When Y-site Eu in perovskite YTiO₃ (1/8 substitution) is calculated with DFT-PBEsol, the density of states within about 0.4 eV of the Fermi level is 0.477 states/eV per atom, the spin polarisation near the Fermi level is 58.43 %, the net spin moment of the cell is 13.71 μB and the largest spin moment on one atom is 6.526 μB.
When Pt-site Au in L12 PtNi₃ (1/8 substitution) is calculated with r2SCAN+rVV10 (remark: doubtful: the cells may be in different spin or electronic states, so their differences needn't come from the stated change), the density of states within about 0.4 eV of the Fermi level is 1.073 states/eV per atom, the spin polarisation near the Fermi level is -70.48 %, the net spin moment of the cell is 22.27 μB and the largest spin moment on one atom is 0.878 μB.